DFT results

Ba2BiSbO6 (space group C2/m) | DFT-PBEsol | E_form: -2.17 eV/atom
Pd4Cu3Sn2 (space group C2/m) | DFT-HSE06 | E_form: -0.49 eV/atom
ZnSc2O (space group R-3m) | SevenNet-l3i5 (machine-learned potential) (remark: doubtful: it relaxed to a cell whose proportions differ from the given one's by over 8%) | incompressibility: 150 GPa
HgSnSeTe (space group Amm2) | r2SCAN+rVV10 (remark: doubtful) | Fermi velocity averaged over the Fermi surface: 10.11 10⁵ m/s
Ca2Ir3Sn (space group R-3m) | MACE-MPA-0 (machine-learned potential) | E_form: -0.47 eV/atom
TaPtS2Se2 (space group Cm) | r2SCAN+D3(BJ) | E_form: -0.71 eV/atom
LaCoZn3 (space group Pm-3m), at 10 GPa | PET-OMat-S (machine-learned potential) | average volume per atom: 17.9 Å^3/atom
Hf3CN2 (space group C2/m), C2/m-ordered, unlike-pair fraction 44% | DFT-PBEsol | average volume per atom: 11.6 Å^3/atom